bare Si(100), with buckled dimers (p(2×2)), surface Si atom (bonded to 3 Si, and to Si of the adsorbate; 0.2 Å below the adsorbate-free surface's top heavy atom) beside reacted SiMe3(NHSiMe3) (split into C3H9Si (on Si) and C3H10NSi (on Si)), coverage 0.85 per nm² / r2SCAN+rVV10 (remark: other products may be lower) / shortest bond length Si-Si: 2.36 Å / longest bond length Si-Si: 2.45 Å / bond length Si-Si (to the adsorbate): 2.36 Å